{"formula": "quartz (silicon(IV) oxide)", "sg": "P3₂21, No. 154", "case": "complex of substitutional zirconium on the silicon site and hydrogen at an interstitial site, charge 0, spin 1/2, about C1 symmetry, nucleus: Zr with 4 O at 1.93 to 2.19 Å, part of the defect and with the most spin", "xc": "DFT-HSE06", "remark": "this charge is never the stable one", "atomic spin population (Voronoi partitioning) [electrons]": 0.588, "spin-up minus spin-down s occupation in the atom's PAW sphere [electrons]": 0.083, "atomic p spin population ρ_p (PAW sphere) [electrons]": 0.002, "atomic d spin population ρ_d (PAW sphere) [electrons]": 0.339, "N_f↑ − N_f↓ in the atom's PAW sphere [electrons]": 0.001}
{"formula": "reaction of [Ni(H₂O)₆]²⁺ with NO₂⁻ in water to give [Ni(NO₂)(H₂O)₄]⁺ and 2 H₂O", "case": "ligand, in any protonation state: nitrite", "xc": "ωB97M-V/SMD//B3LYP-D4 with 12 explicit outer waters", "remark": "this method missed its lab check; the method's mean absolute error on like measurements is 1.8 log units", "log10 of the stability constant at 25 °C": 2.7, "standard-state reaction Gibbs free energy (25 °C) [kJ mol⁻¹]": -15.2}